cubic Laves phase LuCo2; a learned potential, quasi-harmonic to first order, on a structure that the potential relaxed and DFT didn't; MLIP-predicted c-axis CTE at 300 K: 12.0 ppm/°C
La4MgRh6Ge6 in Im-3m; PET-MAD, quasi-harmonic to first order, on a structure that the potential relaxed and DFT didn't; MLIP-predicted c-axis CTE at 300 K: 10.5 ppm/°C